crystal; case; method; remark; result
InGaZnO4 quenched into the amorphous state at 270 K ps⁻¹; O atom (bonded to 2 In and 1 Zn at 1.94 to 2.07 Å), pristine, quenched model 5; r2SCAN meta-GGA; "such values missed their lab check; a learned potential made the glass"; "C_Q (e²qQ/h) of ¹⁷O 3.74 MHz; EFG tensor asymmetry 0.53"
amorphous In-Ga-Zn oxide (In:Ga:Zn = 4:2:3); O atom (bonded to 1 In, 1 Ga and 1 Zn at 1.79 to 2.05 Å), defect-free, quenched sample 2; LAK on r2SCAN geometries; "such values missed their lab check; a learned potential made the glass; the sign means little, as η is near 1"; C_Q (e²qQ/h) of ¹⁷O -3.34 MHz
amorphous multicomponent oxide with In, Ga and Zn cations in a mole ratio of 2:1:1; O atom (bonded to 1 In and 2 Ga at 1.87 to 2.12 Å), pristine, quenched model 2; HSE06 on r2SCAN geometries; "such values missed their lab check; a learned potential made the glass"; C_Q (e²qQ/h) of ¹⁷O 5.27 MHz